Relaxed structures from a DFT study of CH3CH(CH3)OH adsorbed on Pt(111)

They can include metastable forms and reference structures, such as a clean host or a free molecule. Learned potentials proposed many of the starting structures, and made any amorphous part.

A slab (C3H8OPt76), relaxed in rev-vdW-DF2 with the first 38 atoms held:
88
Lattice="12.1874 0 0 -6.0937 10.5546 0 0 0 25" pbc="T T F"
Pt 0 0 6
Pt 4.811 0.555 6
Pt 9.622 1.111 6
Pt 2.245 1.667 6
Pt 7.056 2.222 6
Pt -0.321 2.777 6
Pt 4.49 3.333 6
Pt 9.301 3.889 6
Pt 1.924 4.444 6
Pt 6.735 5 6
Pt -0.641 5.555 6
Pt 4.169 6.111 6
Pt -3.207 6.666 6
Pt 1.604 7.222 6
Pt 6.414 7.777 6
Pt -0.962 8.333 6
Pt 3.849 8.888 6
Pt -3.528 9.444 6
Pt 1.283 9.999 6
Pt 3.207 0.37 8.283
Pt 8.018 0.926 8.283
Pt 0.641 1.481 8.283
Pt 5.452 2.037 8.283
Pt 10.263 2.592 8.283
Pt 2.886 3.148 8.283
Pt 7.697 3.703 8.283
Pt 0.321 4.259 8.283
Pt 5.132 4.814 8.283
Pt -2.245 5.37 8.283
Pt 2.566 5.925 8.283
Pt 7.377 6.481 8.283
Pt 0 7.036 8.283
Pt 4.811 7.592 8.283
Pt -2.566 8.147 8.283
Pt 2.245 8.703 8.283
Pt -5.132 9.258 8.283
Pt -0.321 9.814 8.283
Pt 4.49 10.369 8.283
Pt 1.613 0.187 10.544
Pt 11.235 1.295 10.538
Pt 3.855 1.855 10.537
Pt 8.666 2.411 10.541
Pt 1.291 2.964 10.543
Pt 6.095 3.522 10.537
Pt -1.277 4.072 10.544
Pt 3.531 4.633 10.543
Pt 8.342 5.186 10.544
Pt 0.965 5.738 10.537
Pt 5.776 6.299 10.543
Pt -1.599 6.846 10.536
Pt 3.212 7.409 10.543
Pt -4.163 7.963 10.543
Pt 5.459 9.077 10.537
Pt -1.919 9.628 10.542
Pt 6.426 0.734 10.561
Pt 0.649 8.521 10.556
Pt 2.88 10.186 10.565
Pt 0.018 0.015 12.839
Pt 4.8 0.577 12.827
Pt 9.656 1.144 12.829
Pt 2.255 1.685 12.841
Pt 7.072 2.267 12.826
Pt -0.301 2.794 12.838
Pt 4.502 3.351 12.839
Pt 9.32 3.912 12.841
Pt 1.938 4.457 12.839
Pt 6.749 5.023 12.839
Pt -0.627 5.57 12.84
Pt 4.185 6.123 12.841
Pt -3.196 6.682 12.839
Pt 1.622 7.216 12.832
Pt 6.431 7.792 12.838
Pt -0.964 8.333 12.826
Pt 3.883 8.893 12.831
Pt -3.519 9.458 12.842
Pt 1.31 10.029 12.882
H 0.949 8.863 15.171
O 1.22 9.806 15.166
H 5.449 0.193 15.258
H 7.285 1.873 15.36
C 6.318 0.024 15.931
C 6.964 1.346 16.277
H 6.242 1.991 16.797
H -0.658 8.803 16.816
H 7.845 1.196 16.918
C -0.204 9.757 17.13
H -0.96 10.309 17.707
H 0.653 9.547 17.788

A slab (C3H8OPt76), relaxed in rev-vdW-DF2 with the first 38 atoms held:
88
Lattice="12.1874 0 0 -6.0937 10.5546 0 0 0 25" pbc="T T F"
Pt 0 0 6
Pt 4.811 0.555 6
Pt 9.622 1.111 6
Pt 2.245 1.667 6
Pt 7.056 2.222 6
Pt -0.321 2.777 6
Pt 4.49 3.333 6
Pt 9.301 3.889 6
Pt 1.924 4.444 6
Pt 6.735 5 6
Pt -0.641 5.555 6
Pt 4.169 6.111 6
Pt -3.207 6.666 6
Pt 1.604 7.222 6
Pt 6.414 7.777 6
Pt -0.962 8.333 6
Pt 3.849 8.888 6
Pt -3.528 9.444 6
Pt 1.283 9.999 6
Pt 3.207 0.37 8.283
Pt 8.018 0.926 8.283
Pt 0.641 1.481 8.283
Pt 5.452 2.037 8.283
Pt 10.263 2.592 8.283
Pt 2.886 3.148 8.283
Pt 7.697 3.703 8.283
Pt 0.321 4.259 8.283
Pt 5.132 4.814 8.283
Pt -2.245 5.37 8.283
Pt 2.566 5.925 8.283
Pt 7.377 6.481 8.283
Pt 0 7.036 8.283
Pt 4.811 7.592 8.283
Pt -2.566 8.147 8.283
Pt 2.245 8.703 8.283
Pt -5.132 9.258 8.283
Pt -0.321 9.814 8.283
Pt 4.49 10.369 8.283
Pt 1.603 0.185 10.543
Pt 11.229 1.298 10.543
Pt 8.663 2.406 10.538
Pt 1.285 2.966 10.537
Pt 6.095 3.52 10.543
Pt -1.282 4.076 10.542
Pt 3.524 4.63 10.538
Pt 8.337 5.183 10.544
Pt 0.961 5.744 10.544
Pt 5.77 6.295 10.544
Pt -1.606 6.85 10.538
Pt 3.206 7.409 10.543
Pt -4.171 7.957 10.536
Pt 0.643 8.519 10.542
Pt 5.453 9.073 10.544
Pt 2.89 10.187 10.537
Pt 6.41 0.74 10.559
Pt 3.859 1.842 10.565
Pt -1.921 9.633 10.556
Pt -0.006 0.014 12.841
Pt 9.623 1.124 12.838
Pt 2.222 1.693 12.829
Pt 7.071 2.251 12.827
Pt -0.324 2.795 12.839
Pt 4.491 3.376 12.831
Pt 9.306 3.903 12.838
Pt 1.924 4.462 12.839
Pt 6.74 5.019 12.841
Pt -0.64 5.564 12.84
Pt 4.17 6.131 12.839
Pt -3.204 6.678 12.839
Pt 1.609 7.232 12.844
Pt 6.412 7.79 12.839
Pt -0.95 8.322 12.828
Pt 3.853 8.901 12.839
Pt -3.544 9.441 12.824
Pt 1.302 10 12.832
Pt 4.802 0.586 12.882
O 4.955 0.408 15.169
H -0.436 10.277 15.174
H -2.852 9.768 15.259
H 2.638 1.628 15.365
C -2.291 10.451 15.933
C 2.947 1.092 16.282
H 2.034 0.761 16.797
H -1.148 8.829 16.814
H 3.496 1.794 16.927
C -1.771 9.681 17.131
H -2.615 9.277 17.707
H -1.179 10.334 17.789

A slab (C3H8OPt76), relaxed in rev-vdW-DF2 with the first 38 atoms held:
88
Lattice="12.1874 0 0 -6.0937 10.5546 0 0 0 25" pbc="T T F"
Pt 0 0 6
Pt 4.811 0.555 6
Pt 9.622 1.111 6
Pt 2.245 1.667 6
Pt 7.056 2.222 6
Pt -0.321 2.777 6
Pt 4.49 3.333 6
Pt 9.301 3.889 6
Pt 1.924 4.444 6
Pt 6.735 5 6
Pt -0.641 5.555 6
Pt 4.169 6.111 6
Pt -3.207 6.666 6
Pt 1.604 7.222 6
Pt 6.414 7.777 6
Pt -0.962 8.333 6
Pt 3.849 8.888 6
Pt -3.528 9.444 6
Pt 1.283 9.999 6
Pt 3.207 0.37 8.283
Pt 8.018 0.926 8.283
Pt 0.641 1.481 8.283
Pt 5.452 2.037 8.283
Pt 10.263 2.592 8.283
Pt 2.886 3.148 8.283
Pt 7.697 3.703 8.283
Pt 0.321 4.259 8.283
Pt 5.132 4.814 8.283
Pt -2.245 5.37 8.283
Pt 2.566 5.925 8.283
Pt 7.377 6.481 8.283
Pt 0 7.036 8.283
Pt 4.811 7.592 8.283
Pt -2.566 8.147 8.283
Pt 2.245 8.703 8.283
Pt -5.132 9.258 8.283
Pt -0.321 9.814 8.283
Pt 4.49 10.369 8.283
Pt 1.608 0.185 10.536
Pt 6.42 0.736 10.543
Pt 11.231 1.29 10.542
Pt 3.85 1.85 10.537
Pt 8.664 2.397 10.544
Pt 1.287 2.959 10.544
Pt 6.098 3.512 10.544
Pt -1.279 4.066 10.538
Pt 3.534 4.626 10.543
Pt 8.346 5.174 10.537
Pt 0.97 5.734 10.541
Pt 5.782 6.29 10.544
Pt 3.217 7.404 10.537
Pt -4.164 7.957 10.542
Pt 5.461 9.069 10.543
Pt 2.894 10.175 10.539
Pt -1.594 6.854 10.558
Pt 0.636 8.511 10.565
Pt -1.916 9.622 10.556
Pt 0.013 0.003 12.84
Pt 4.825 0.578 12.831
Pt 9.642 1.112 12.839
Pt 2.26 1.667 12.84
Pt 7.073 2.226 12.841
Pt -0.305 2.77 12.839
Pt 4.505 3.336 12.84
Pt 9.315 3.886 12.839
Pt 1.946 4.438 12.841
Pt 6.746 4.998 12.839
Pt -0.617 5.529 12.826
Pt 4.189 6.109 12.839
Pt -3.214 6.654 12.824
Pt 1.643 7.211 12.831
Pt 6.424 7.779 12.842
Pt 3.868 8.889 12.839
Pt -3.533 9.453 12.826
Pt 1.315 10.016 12.831
Pt -0.931 8.325 12.881
H -2.685 7.15 15.223
O -1.09 8.499 15.17
H -1.567 9.357 15.174
H -0.51 5.948 15.379
C -1.897 7.518 15.916
C -0.97 6.383 16.285
H -1.537 5.585 16.787
H -3.195 9.037 16.764
H -0.167 6.731 16.951
C -2.539 8.217 17.098
H -3.16 7.503 17.658
H -1.774 8.622 17.777

A slab (C3H8OPt76), relaxed in rev-vdW-DF2 with the first 38 atoms held:
88
Lattice="12.1874 0 0 -6.0937 10.5546 0 0 0 25" pbc="T T F"
Pt 0 0 6
Pt 4.811 0.555 6
Pt 9.622 1.111 6
Pt 2.245 1.667 6
Pt 7.056 2.222 6
Pt -0.321 2.777 6
Pt 4.49 3.333 6
Pt 9.301 3.889 6
Pt 1.924 4.444 6
Pt 6.735 5 6
Pt -0.641 5.555 6
Pt 4.169 6.111 6
Pt -3.207 6.666 6
Pt 1.604 7.222 6
Pt 6.414 7.777 6
Pt -0.962 8.333 6
Pt 3.849 8.888 6
Pt -3.528 9.444 6
Pt 1.283 9.999 6
Pt 3.207 0.37 8.283
Pt 8.018 0.926 8.283
Pt 0.641 1.481 8.283
Pt 5.452 2.037 8.283
Pt 10.263 2.592 8.283
Pt 2.886 3.148 8.283
Pt 7.697 3.703 8.283
Pt 0.321 4.259 8.283
Pt 5.132 4.814 8.283
Pt -2.245 5.37 8.283
Pt 2.566 5.925 8.283
Pt 7.377 6.481 8.283
Pt 0 7.036 8.283
Pt 4.811 7.592 8.283
Pt -2.566 8.147 8.283
Pt 2.245 8.703 8.283
Pt -5.132 9.258 8.283
Pt -0.321 9.814 8.283
Pt 4.49 10.369 8.283
Pt 1.609 0.185 10.536
Pt 6.412 0.739 10.541
Pt 3.85 1.851 10.543
Pt 1.287 2.958 10.538
Pt 6.093 3.519 10.538
Pt -1.284 4.071 10.544
Pt 3.527 4.628 10.543
Pt 8.335 5.182 10.538
Pt 0.959 5.734 10.543
Pt 5.77 6.296 10.544
Pt -1.606 6.846 10.543
Pt 3.203 7.402 10.537
Pt -4.17 7.961 10.543
Pt 0.64 8.511 10.538
Pt 5.454 9.071 10.541
Pt -1.924 9.625 10.543
Pt 11.222 1.294 10.557
Pt 8.666 2.394 10.566
Pt 2.89 10.189 10.558
Pt 4.801 0.564 12.841
Pt 2.245 1.674 12.84
Pt 7.03 2.24 12.833
Pt -0.307 2.8 12.83
Pt 4.485 3.343 12.838
Pt 9.298 3.921 12.833
Pt 1.927 4.451 12.839
Pt 6.733 5.009 12.839
Pt -0.64 5.566 12.842
Pt 4.168 6.112 12.841
Pt -3.208 6.677 12.839
Pt 1.602 7.226 12.838
Pt 6.419 7.781 12.842
Pt -0.969 8.338 12.838
Pt 3.857 8.87 12.824
Pt -3.526 9.45 12.84
Pt 1.258 9.995 12.823
Pt -6.074 10.554 12.825
Pt 9.601 1.127 12.882
O 9.837 1.11 15.172
H 10.789 1.35 15.178
H 3.852 9.578 15.205
H 1.487 10.34 15.376
C 3.582 10.399 15.907
C 2.121 10.292 16.28
H 5.581 10.482 16.749
H 1.93 9.327 16.771
H 7.921 0.554 16.955
C 4.535 10.397 17.086
H 4.441 9.45 17.636
H 10.403 0.67 17.774

A slab (C3H8OPt76), relaxed in rev-vdW-DF2 with the first 38 atoms held:
88
Lattice="12.1874 0 0 -6.0937 10.5546 0 0 0 25" pbc="T T F"
Pt 0 0 6
Pt 4.811 0.555 6
Pt 9.622 1.111 6
Pt 2.245 1.667 6
Pt 7.056 2.222 6
Pt -0.321 2.777 6
Pt 4.49 3.333 6
Pt 9.301 3.889 6
Pt 1.924 4.444 6
Pt 6.735 5 6
Pt -0.641 5.555 6
Pt 4.169 6.111 6
Pt -3.207 6.666 6
Pt 1.604 7.222 6
Pt 6.414 7.777 6
Pt -0.962 8.333 6
Pt 3.849 8.888 6
Pt -3.528 9.444 6
Pt 1.283 9.999 6
Pt 3.207 0.37 8.283
Pt 8.018 0.926 8.283
Pt 0.641 1.481 8.283
Pt 5.452 2.037 8.283
Pt 10.263 2.592 8.283
Pt 2.886 3.148 8.283
Pt 7.697 3.703 8.283
Pt 0.321 4.259 8.283
Pt 5.132 4.814 8.283
Pt -2.245 5.37 8.283
Pt 2.566 5.925 8.283
Pt 7.377 6.481 8.283
Pt 0 7.036 8.283
Pt 4.811 7.592 8.283
Pt -2.566 8.147 8.283
Pt 2.245 8.703 8.283
Pt -5.132 9.258 8.283
Pt -0.321 9.814 8.283
Pt 4.49 10.369 8.283
Pt 6.42 0.732 10.538
Pt 11.228 1.292 10.538
Pt 3.85 1.847 10.542
Pt 8.661 2.4 10.542
Pt 1.28 2.958 10.537
Pt 6.094 3.508 10.544
Pt -1.283 4.068 10.544
Pt 3.529 4.621 10.544
Pt 8.338 5.177 10.537
Pt 0.964 5.734 10.544
Pt 5.776 6.286 10.538
Pt -1.6 6.844 10.542
Pt 3.212 7.399 10.543
Pt 0.649 8.512 10.536
Pt 5.454 9.067 10.543
Pt 2.892 10.178 10.543
Pt 1.611 0.175 10.559
Pt -4.163 7.968 10.562
Pt -1.927 9.623 10.558
Pt 12.174 0.003 12.83
Pt 4.832 0.575 12.826
Pt 9.626 1.11 12.838
Pt 2.253 1.687 12.832
Pt 7.066 2.22 12.84
Pt -0.313 2.775 12.838
Pt 4.498 3.336 12.844
Pt 9.307 3.878 12.838
Pt 1.93 4.444 12.84
Pt 6.739 4.993 12.839
Pt -0.631 5.546 12.84
Pt 4.17 6.107 12.837
Pt -3.199 6.635 12.827
Pt 1.614 7.217 12.84
Pt 6.399 7.76 12.83
Pt -0.933 8.321 12.825
Pt 3.849 8.886 12.841
Pt 1.291 9.999 12.839
Pt -3.531 9.428 12.882
H 2.892 0.024 15.182
H -1.574 8.712 15.239
O -3.451 9.63 15.171
H -3.393 7.014 15.378
C -2.434 8.874 15.925
C -3.059 7.547 16.288
H 4.537 0.11 16.783
H -2.319 6.911 16.794
H -3.928 7.689 16.947
C -1.994 9.709 17.112
H -1.222 9.169 17.678
H -2.842 9.912 17.783
